Calculations on the (10-1) surface plane of V3MnC2 (space group Pc) with r2SCAN yield a surface energy of 2.65 J/m2.
Calculations on the (10-17) surface plane of Sn2TeS (space group R-3m) with r²SCAN+rVV10 yield a surface energy of 0.35 J/m2.